Calculated properties

According to PBEsol on r²SCAN geometries, substitutional boron on an niobium site in a-NbN (mean across local environments, one per site) (remark: not checked against measurements; a learned potential made the glass; sites were chosen for an easy hop of the host's atom) has an energy barrier for hopping into an adjacent Nb vacancy of 1.21 eV.